{"formula": "Mn3ZnC", "sg": "Pm-3m", "xc": "r2SCAN", "shear modulus G [GPa]": 92, "modulus of elasticity [GPa]": 221}
{"formula": "LaNiGa", "sg": "#14", "xc": "r2SCAN", "mass density [g/cc]": 7.13, "decomposition energy ΔEd (compound minus competing phases) [meV per atom]": -46, "cohesive energy [eV atom⁻¹]": 4.42, "total DOS at the Fermi energy [per eV per atom]": 0.46}
{"formula": "Th3Pd2Ge4(310) surface", "sg": "#12", "xc": "r2SCAN", "vacuum work function [eV]": 3.60}
{"formula": "Bi2Sn2Te5", "sg": "#164", "xc": "r²SCAN+rVV10", "shear modulus G [GPa]": 22, "modulus of elasticity [GPa]": 55}
{"formula": "BaGeSe3", "sg": "#64", "xc": "r²SCAN+rVV10", "calculated band-gap energy [eV]": 1.20}
{"formula": "δ-tantalum(III) nitride(100) surface", "xc": "r2SCAN", "surface energy per unit area [J/m2]": 1.18}
{"formula": "Mn3GeC", "sg": "#221", "xc": "r2SCAN", "ΔEf [eV atom⁻¹]": -0.10}
{"formula": "Ti3Mn2In", "sg": "P4/mmm", "xc": "r2SCAN", "V/N [Å³ per atom]": 15.0}
{"formula": "Ti3Zn2", "sg": "#139", "xc": "r2SCAN", "ΔEf [eV atom⁻¹]": -0.21}
{"formula": "InAsTe3", "sg": "#160", "xc": "r²SCAN+rVV10", "V/N [Å³ per atom]": 29.7}
{"formula": "orthorhombic lanthanum yttriate(100) surface", "xc": "r2SCAN", "valence band maximum below the vacuum level [eV]": 5.38}
{"formula": "TiMo", "sg": "#65", "xc": "r2SCAN", "magnetic moment per atom [μ_B/atom]": 0.00}